HSE06 predicts that Ca2I3Br [P-3m1] (remark: doubtful: two programs disagree under PBEsol) has a m$_{e}$* of 0.30 m_0.

r2SCAN+D3(BJ) gives IBr$_{3}$ [P$\bar{1}$] (cell parameters taken from ICl$_{3}$) (remark: doubtful) a m$_{e}$* of 0.27 m_0.

PBEsol+D3 predicts that Zn$_{7}$STe$_{6}$ [I$\bar{4}$m2] has a m$_{e}$* of 0.09 m_0.

PBEsol predicts that In2AlP2As [P3m1] has a m$_{e}$* of 0.06 m_0.

HSE06 predicts that Ba2GaNbO6 [P4/mmm] (-0.8% uniaxial strain along [100]) (remark: doubtful) has a m$_{e}$* of 0.44 m_0.

r²SCAN predicts that Pb$_{3}$Zn$_{2}$Se$_{2}$Te$_{3}$ [R3m] has a m$_{e}$* of 0.21 m_0.

PBEsol predicts that InSiO$_{3}$ [P$\bar{3}$1m] (-1% [1$\bar{1}$00] uniaxial strain) has a m$_{e}$* of 0.31 m_0.

TASK predicts that C$_{4}$H$_{6}$N$_{2}$O$_{4}$ [P$\bar{1}$] (remark: doubtful) has a m$_{e}$* of 6.55 m_0.

LDA predicts that Cs$_{2}$SiH$_{6}$ [Fm$\bar{3}$m] has a m$_{e}$* of 0.41 m_0.

TM gives S [C2/c] ([010]–[001] shear strain: +3%) a m$_{e}$* of 0.54 m_0.

mBJ predicts that 14H-SiC [P3m1] has a m$_{e}$* of 0.51 m_0. Experimentally, SiC (alpha, wurtzite, P63mc) has an electron mass of 0.6 m_e (300 K).

LDA predicts that C$_{5}$H$_{12}$N$_{2}$S [P2$_{1}$/c] has a m$_{e}$* of 2.72 m_0.

AM05 predicts that Cs$_{2}$SiAsP [Ima2] has a m$_{e}$* of 0.54 m_0.

WC gives NaBiS$_{2}$ [R3m] a m$_{e}$* of 0.22 m_0.

GLLB-SC gives CHI3 [P63] (at 3 GPa) a m$_{e}$* of 0.66 m_0.

PBEsol+U+D3(BJ) predicts that elpasolite Cs$_{2}$NaInCl$_{6}$ has a m$_{e}$* of 0.42 m_0.

rVV10 predicts that C5H10N2O7P2 [P-1] (at 2 GPa) (remark: doubtful) has a m$_{e}$* of 5.47 m_0.

HSE06 predicts that CsRbH$_{2}$Cl$_{4}$ [I422] has a m$_{e}$* of 0.43 m_0.

HSE06 predicts that Cs$_{2}$CaZn$_{2}$S$_{4}$ [C2/m] has a m$_{e}$* of 0.29 m_0.

mBJ predicts that BaAl$_{2}$O$_{4}$ [P6$_{3}$22] has a m$_{e}$* of 0.52 m_0.

vdW-DF2 predicts that RbCrS$_{2}$O$_{8}$ [P$\bar{3}$] (remark: doubtful) has a m$_{e}$* of 6.51 m_0.

r2SCAN+rVV10 predicts that ZrTi$_{3}$O$_{8}$ [Pm] (+1.2% [010] uniaxial strain) (remark: doubtful) has a m$_{e}$* of 3.93 m_0.

MGGAC predicts that LiAgAlInS$_{4}$ [I$\bar{4}$] has a m$_{e}$* of 0.34 m_0.

r2SCAN+D3(BJ) gives C$_{4}$H$_{6}$N$_{4}$O$_{3}$Se$_{2}$ [P$\bar{1}$] (P = 2 GPa) a m$_{e}$* of 2.17 m_0.